titanium vanadium carbide Ti$_{5}$VC$_{6}$ [P-3m1]
functional: HSEsol
calculated VBM–CBM gap: 0.00 eV

Cu2Ga2STe3 [C2], -1% biaxial strain in the (001) plane
functional: N12
strain energy: 1.679 meV atom⁻¹
avg. in-plane stress (+ = tension): -0.964 GPa

Ge$_{3}$S$_{5}$Se [Cm], +2% biaxial strain in the (001) plane
functional: rVV10
mean atomic volume: 21.4 Å³/atom

ordered Sn$_{0.75}$Ge$_{0.25}$Se [Cm]
functional: DFT (PBEsol)
mean atomic volume: 30.4 Å³/atom

In$_{2}$GeS [R-3m], on the lattice of In2SiS
functional: DFT-LDA
density of states within about 0.2 eV of the Fermi energy: 0.414 states/eV per atom
average Fermi velocity: 7.982 10⁵ m/s

Mn-Co compound MnCo$_{3}$ [Pm-3m]
functional: PET-OMat-S (machine-learned potential)
mean atomic volume: 10.3 Å³/atom

ordered In$_{0.5}$Ga$_{0.5}$P$_{0.5}$Sb$_{0.5}$ [P3m1]
functional: HSE06 hybrid DFT
mean atomic volume: 27.2 Å³/atom

Ruddlesden-Popper Sr$_{3}$Fe$_{2}$O$_{6}$ [I4/mmm], +4.5% shear strain between [001] and [110]
functional: PBEsol+DMFT
remark: not the ground state
calculated VBM–CBM gap: 2.04 eV

MgGeP$_{2}$ [I-42d], +2.4% uniaxial strain along [001]
functional: r2SCAN+D3(BJ)
mean atomic volume: 21.9 Å³/atom

indium bismuth telluride InBiTe$_{2}$ [R-3m]
functional: GAM
mean atomic volume: 39.0 Å³/atom

calcium tin oxide Ca$_{2}$SnO$_{4}$ [Pbam], +1.5% biaxial strain in the (001) plane
functional: HSE06 hybrid DFT
calculated E$_{g}$^dir: 4.531 eV
strain energy: 4.803 meV atom⁻¹
avg. in-plane stress (+ = tension): 3.863 GPa
observed: unstrained Ca2SnO4 (Pbam): band gap 5.05 eV

Ca$_{4}$BiTe$_{2}$I [I4/mmm]
functional: DFT-LDA
elastic constant C$_{13}$: 13.01 GPa
elastic constant C$_{33}$: 80.91 GPa
elastic constant C$_{44}$: 18.40 GPa
ν (Hill average): 0.233
speed of sound (longitudinal, polycrystalline): 3.811 km/s
transverse wave speed c$_{T}$ in a polycrystalline solid: 2.249 km/s

hafnium platinum silicide HfPtSi [Pnma]
functional: r2SCAN meta-GGA
ΔE$_{f}$: -1.17 eV atom⁻¹

strontium zinc silicide SrZnSi [P6$_{3}$/mmc]
functional: r2SCAN+SOC
density of states within about 0.2 eV of the Fermi energy: 0.179 states/eV per atom

Hf-Rh-Cu-Sn compound HfRhCuSn [F-43m]
functional: DFT (PBEsol)
elastic constant C$_{44}$: 72.29 GPa
ν (Hill average): 0.426

Cs2AuCl [R-3m]
functional: DFT (PBEsol)
ε(0): 6.4

stannite-type Cu2HgSnTe4
functional: DFT (PBEsol)
remark: without LO-TO splitting
highest Γ-point phonon frequency: 185 cm⁻¹

calcium chloride CaCl$_{4}$ [P-1]
functional: rVV10
remark: doubtful: it includes the strain energy of another functional's geometry
ΔE$_{f}$: -1.64 eV atom⁻¹

AlSbSiSe [P3m1]
functional: r2SCAN+D3(BJ)
mean atomic volume: 27.0 Å³/atom

La4SeS3At4 [Cm]
functional: rVV10
electron effective mass: 1.55 m₀

CdHg2Zn3Se6 [Pmm2]
functional: DFT (PBEsol)
remark: without LO-TO splitting
highest Γ-point phonon frequency: 221 cm⁻¹

Y$_{6}$C$_{2}$NO$_{3}$ [C2/m], at 2 GPa
functional: DFT (PBEsol)
frequency of the lowest Γ-point optical mode (negative values denote imaginary frequencies): 145.5 cm⁻¹

CdZn5S6 [R3m]
functional: HSE06 hybrid DFT
calculated E$_{g}$^dir: 2.772 eV

CsKTeBr$_{4}$I$_{2}$ [I-4m2]
functional: DFT-LDA
average high-frequency dielectric constant: 4.560
long-wavelength refractive index n$_{∞}$ averaged over polarisation directions: 2.135